tetragonal AlCuMg2S4 (I-42m)
functional: PBEsol
elastic Debye temperature θD: 360.7 K

Li7Cu (Fmmm)
functional: PBEsol
elastic Debye temperature θD: 281.8 K

ZnGaSnAs3 (Imm2)
functional: r2SCAN
elastic Debye temperature θD: 300.9 K

orthorhombic AlMn2CrB4 (Pmmm)
functional: HSE12s
elastic Debye temperature θD: 1007 K

hexagonal In2Ba (P6/mmm)
functional: SG4
elastic Debye temperature θD: 186.9 K

trigonal Au2Se (P-3m1)
functional: r2SCAN
elastic Debye temperature θD: 166.3 K

monoclinic Al5Rh2Ti (P2/m)
functional: HSE06
elastic Debye temperature θD: 480.4 K

tetragonal Al3Mg (I4/mmm), on the lattice of VAl3
functional: r2SCAN
elastic Debye temperature θD: 660.6 K